DFT results

Formula & Space group & Case & Functional & Energy ħω of the lower of the two B modes transverse to the diffusion path (frozen lattice) [meV] & Energy ħω of the higher of the two B modes transverse to the diffusion path (frozen lattice) [meV] \\
\hline
NiSi & Pnma & B migration by the interstitial mechanism, at the highest saddle for diffusion within the (001) plane, B next to 2 Ni and 3 Si, host Si displaced off the lattice sites & r2SCAN meta-GGA & 37 & 106 \\